| Compound | Symmetry | System | Method | Remark | Substitution energy [eV] |
|---|---|---|---|---|---|
| triclinic ordered Sn1.5Si2.5GeC3 | P1 | substitutional P impurity at the C site (site 4 of 6), substitution level 1/12 | DFT-r2SCAN | doubtful: it includes the strain energy of another functional's geometry | 0.55 |
| stannite CZGS | - | substitutional B impurity at the Zn site, substitution level 1/4 | PET-MAD-S 1.6 (machine-learned potential) | - | 2.35 |
| orthorhombic Nb5Si3 (pentaniobium trisilicide) | Fmmm | substitutional Cr impurity at the Nb site (4-fold site), substitution level 1/20 | DFT-HSE06 | doubtful: it includes the strain energy of another functional's geometry | 1.19 |
| monoclinic KEuPdO3 | C2/m | substitutional Sr impurity at the Eu site, substitution level 1/6 | PET-OMat-S+D3(BJ) (machine-learned potential) | - | 1.22 |
| chalcopyrite-type zinc silicon phosphide | - | substitutional Br impurity at the P site, substitution level 1/16 | SCAN | doubtful: it includes the strain energy of another functional's geometry | 2.28 |
| Ca3Pt6PdB2 | C2/m | Au substituting for Pt, 1 in 18 | PET-MAD-S 1.6 (machine-learned potential) | - | 0.95 |
| CaAl2Se4 | Cccm | Si substituting for Al, 1 in 12 | DFT-HSE06 | - | 3.06 |
| Mg3MnN3 | Cmcm | C substituting for N (6-fold site), 1 in 12 | DFT (LDA) | doubtful: it includes the strain energy of another functional's geometry | 3.37 |
| YAlO3 | Pnma | C substituting for O (5-fold site), 1 in 24 | vdW-DF-cx | doubtful: it includes the strain energy of another functional's geometry | 9.46 |
| monoclinic Cu2BiO4 | C2/c | substitutional Sb impurity at the Bi site, substitution level 1/4 | DFT-r2SCAN | doubtful | -0.48 |
| layered lithium niobite | - | substitutional Ag impurity at the Nb site, substitution level 1/8 | r²SCAN+rVV10 | - | 6.55 |
| tetragonal NiAl2O4 (nickel aluminum oxide) | I4_1/amd | substitutional Sc impurity at the Al site, substitution level 1/8 | DFT-PBEsol | - | -0.74 |
| BaCa4Pd5 | P4/mmm | Pt substituting for Pd (13-fold site), 1 in 20 | MACE-MPA-0 (machine-learned potential) | - | -0.43 |
| YSc2Pt9 | P4/mmm | W substituting for Sc, 1 in 4 | DFT-PBEsol | - | 2.72 |
| Rb2MgCdF6 | P4/mmm | O substituting for F (next to 2 Cd), 1 in 18 | DFT-r2SCAN | - | 3.88 |
| ilmenite-type LN | R-3 | substitutional Y impurity at the Nb site, substitution level 1/8 | DFT-HSE06 | - | 2.77 |